formula & system & functional & remark & In 1s BE shift (initial state only) vs. mean In BE of the defect-free film [eV] \\
\hline
InGaZnO₄ with an amorphous structure & In atom (neighbours O at 2.07, 2.07, 2.08, 2.19 and 2.37 Å; nearest metal In at 3.21 Å), no defects, quench #3 & r²SCAN & not checked against measurements; a learned potential made the glass & -0.23 \\